Simulation summary

We ran r2SCAN+rVV10 on a Ta atom (in Cl4Ta; bonded to 4 Cl, and to 2 O of the surface) of the adsorbed product of the step O-H* + TaCl5 → O-TaCl4* + HCl on amorphous HfO2 bearing 6.7 OH groups per square nanometer (surface coverage 0.84 nm⁻²) (remark: one small patch, and a learned potential made the glass; the product may have lower forms) and found that its shortest Ta-Cl bond distance is 2.29 Å, its largest bonded Ta–Cl distance is 2.50 Å, its smallest r(Ta–O) to a substrate atom is 1.81 Å, its max. Ta-O bond length (adsorbate-substrate) is 2.10 Å and its height above the topmost non-hydrogen atom of the adsorbate-free surface is 0.3 Å.